{"formula": "Ta4Ag7PdCu4", "sg": "I4mm", "xc": "r2SCAN", "remark": "doubtful", "mixing energy relative to TaAg2Cu and TaPd2Cu in the P4/mmm structure [meV atom⁻¹]": -0.938}